{"compound": "interstitial H in non-crystalline Ga-Zn oxide of metal ratio Ga:Zn = 1:5", "system": "structure 3, 150 atoms per cell", "method": "HISS + transition-state theory with r2SCAN prefactors", "remark": "a learned potential made the glass; the activation energy is too high, to judge by measurements", "diffusion activation energy of the defect (charge state +1, 100–400 °C) [eV]": 1.16, "log10 of the pre-exponential factor of the diffusion coefficient in cm²/s, q = +1, from 100 to 400 °C": -1.4}
{"compound": "V_O defect in amorphous In-Ga-Zn oxide, In/Ga/Zn = 1/4/1", "system": "structure 1, 174 atoms per cell", "method": "HSE06 + transition-state theory with r2SCAN prefactors", "remark": "a learned potential made the glass; not checked against measurements; corrected for the glass's own relaxation; a lower path may be missing", "diffusion activation energy of the defect (charge state +2, 100–400 °C) [eV]": 2.24, "log10 of the pre-exponential factor of the diffusion coefficient in cm²/s, q = +2, from 100 to 400 °C": -3.0}
{"compound": "V_O defect in amorphous In-Ga-Zn oxide, In/Ga/Zn = 2/3/1", "system": "structure 1, 174 atoms per cell", "method": "DD-PBE0 + transition-state theory with r2SCAN prefactors", "remark": "a learned potential made the glass; not checked against measurements", "diffusion activation energy of the defect (charge state +2, 100–400 °C) [eV]": 1.66, "log10 of the pre-exponential factor of the diffusion coefficient in cm²/s, q = +2, from 100 to 400 °C": -1.0}
{"compound": "hydrogen interstitial in melt-quenched amorphous InGaZnO4 (3 K/ps)", "system": "structure 1, 168 atoms per cell", "method": "DD-PBE0 + transition-state theory with r2SCAN prefactors", "remark": "a learned potential made the glass; the activation energy is too high, to judge by measurements; corrected for the glass's own relaxation", "diffusion activation energy of the defect (charge state +1, 100–400 °C) [eV]": 1.41, "log10 of the pre-exponential factor of the diffusion coefficient in cm²/s, q = +1, from 100 to 400 °C": -0.5}
{"compound": "H interstitial in amorphous In-Ga-Zn-O (In:Ga:Zn = 1:1:2)", "system": "structure 8, 162 atoms per cell", "method": "HISS + transition-state theory with r2SCAN prefactors", "remark": "a learned potential made the glass; the activation energy is too high, to judge by measurements", "diffusion activation energy of the defect (charge state +1, 100–400 °C) [eV]": 1.13, "log10 of the pre-exponential factor of the diffusion coefficient in cm²/s, q = +1, from 100 to 400 °C": -1.9}
{"compound": "interstitial H in non-crystalline In-Zn oxide of metal ratio In:Zn = 1:1", "system": "structure 5, 162 atoms per cell", "method": "DD-PBE0 + transition-state theory with r2SCAN prefactors", "remark": "a learned potential made the glass; the activation energy is too high, to judge by measurements", "diffusion activation energy of the defect (charge state +1, 100–400 °C) [eV]": 1.35, "log10 of the pre-exponential factor of the diffusion coefficient in cm²/s, q = +1, from 100 to 400 °C": -0.8}
{"compound": "interstitial H in non-crystalline In-Ga oxide of metal ratio In:Ga = 3:1", "system": "structure 1, 180 atoms per cell", "method": "DD-PBE0 + transition-state theory with r2SCAN prefactors", "remark": "a learned potential made the glass; the activation energy is too high, to judge by measurements", "diffusion activation energy of the defect (charge state +1, 100–400 °C) [eV]": 1.23, "log10 of the pre-exponential factor of the diffusion coefficient in cm²/s, q = +1, from 100 to 400 °C": -1.4}
{"compound": "interstitial H in amorphous In-Ga-Zn oxide (In:Ga:Zn = 10:1:1)", "system": "177-atom sample no. 5", "method": "HSE06 + transition-state theory with r2SCAN prefactors", "remark": "a learned potential made the glass; the activation energy is too high, to judge by measurements", "diffusion activation energy of the defect (charge state +1, 100–400 °C) [eV]": 1.33, "log10 of the pre-exponential factor of the diffusion coefficient in cm²/s, q = +1, from 100 to 400 °C": -1.2}
{"compound": "V_O defect in amorphous In-Ga-Zn oxide, In/Ga/Zn = 2/1/1", "system": "structure 4, 171 atoms per cell", "method": "HSE06 (relaxed in HSE06) + transition-state theory with r2SCAN prefactors", "remark": "a learned potential made the glass; not checked against measurements; the highest saddle's energy is only estimated; corrected for the glass's own relaxation", "diffusion activation energy of the defect (charge state +2, 100–400 °C) [eV]": 1.09, "log10 of the pre-exponential factor of the diffusion coefficient in cm²/s, q = +2, from 100 to 400 °C": -1.8}
{"compound": "V_O defect in amorphous In-Ga-Zn oxide, In/Ga/Zn = 1/3/2", "system": "structure 4, 168 atoms per cell", "method": "HSE06 + transition-state theory with r2SCAN prefactors", "remark": "a learned potential made the glass; not checked against measurements; corrected for the glass's own relaxation", "diffusion activation energy of the defect (charge state +2, 100–400 °C) [eV]": 1.51, "log10 of the pre-exponential factor of the diffusion coefficient in cm²/s, q = +2, from 100 to 400 °C": -1.0}
{"compound": "O-site vacancy in 1:2 Ga:Zn amorphous oxide (cation atomic ratio)", "system": "structure 5, 156 atoms per cell", "method": "HISS + transition-state theory with r2SCAN prefactors", "remark": "a learned potential made the glass; not checked against measurements", "diffusion activation energy of the defect (charge state +2, 100–400 °C) [eV]": 1.74, "log10 of the pre-exponential factor of the diffusion coefficient in cm²/s, q = +2, from 100 to 400 °C": 0.5}
{"compound": "a-Ga2O3 with interstitial H", "system": "structure 3, 180 atoms per cell", "method": "HSE06 (relaxed in HSE06) + transition-state theory with r2SCAN prefactors", "remark": "a learned potential made the glass; the activation energy is too high, to judge by measurements", "diffusion activation energy of the defect (charge state +1, 100–400 °C) [eV]": 1.24, "log10 of the pre-exponential factor of the diffusion coefficient in cm²/s, q = +1, from 100 to 400 °C": -1.3}
{"compound": "interstitial H in non-crystalline Ga-Zn oxide of metal ratio Ga:Zn = 2:1", "system": "structure 6, 168 atoms per cell", "method": "DD-PBE0 + transition-state theory with r2SCAN prefactors", "remark": "a learned potential made the glass; the activation energy is too high, to judge by measurements", "diffusion activation energy of the defect (charge state +1, 100–400 °C) [eV]": 1.31, "log10 of the pre-exponential factor of the diffusion coefficient in cm²/s, q = +1, from 100 to 400 °C": -1.2}
{"compound": "an O vacancy in amorphous In-Zn oxide (In:Zn = 1:3)", "system": "153-atom sample no. 7", "method": "HSE06 + transition-state theory with r2SCAN prefactors", "remark": "a learned potential made the glass; not checked against measurements; corrected for the glass's own relaxation", "diffusion activation energy of the defect (charge state +2, 100–400 °C) [eV]": 1.22, "log10 of the pre-exponential factor of the diffusion coefficient in cm²/s, q = +2, from 100 to 400 °C": -2.0}
{"compound": "an O vacancy in amorphous In-Ga oxide (In:Ga = 1:1)", "system": "180-atom sample no. 7", "method": "r2SCAN + transition-state theory", "remark": "a learned potential made the glass; not checked against measurements; corrected for the glass's own relaxation", "diffusion activation energy of the defect (charge state +2, 100–400 °C) [eV]": 1.23, "log10 of the pre-exponential factor of the diffusion coefficient in cm²/s, q = +2, from 100 to 400 °C": -3.0}
{"compound": "H interstitial in amorphous In-Ga-Zn-O (In:Ga:Zn = 1:3:6)", "system": "structure 7, 154 atoms per cell", "method": "HSE06 + transition-state theory with r2SCAN prefactors", "remark": "a learned potential made the glass; the activation energy is too high, to judge by measurements", "diffusion activation energy of the defect (charge state +1, 100–400 °C) [eV]": 1.15, "log10 of the pre-exponential factor of the diffusion coefficient in cm²/s, q = +1, from 100 to 400 °C": -1.2}